Calculations on Mo4ReS9Te (Cm, no. 8) with DFT (LDA) yield a N(E) within ~0.4 eV of EF of 0.436 states/eV per atom and a largest atomic spin magnetic moment of 0.001 μB.